rev-vdW-DF2 gives C15 NaPt$_2$ (space group Fd$\bar{3}$m) a net spin moment of 0.00 μB/atom.
r2SCAN predicts that Na$_5$Ag$_2$F$_8$ (space group Immm) (remark: the magnetic order is undecided) has a maximum local magnetic moment of 0.41 μB, a saturation magnetisation μ_0M_s of 0.06 T and a magnitude of the spin polarization at the Fermi level of 65 %.